{"compound": "bare α-Al2O3(1-102)", "system": "recoil ejection of Al from the surface, outward normal impulse on the aluminum atom, bound to the surface via 5 oxygen neighbors and recessed 0.41 Å from the highest atom, recoil energy 19.8 eV, one trajectory in a 1.22 nm² cell at 0 K", "method": "r2SCAN molecular dynamics", "restoring force on Al at 4.59 fs [eV/Å]": 5.25, "restoring force on Al at 9.53 fs [eV/Å]": 7.22, "restoring force on Al at 14.11 fs [eV/Å]": 5.95, "restoring force on Al at 20.33 fs [eV/Å]": 6.00, "restoring force on Al at 27.47 fs [eV/Å]": 2.19, "restoring force on Al at 33.87 fs [eV/Å]": 2.06}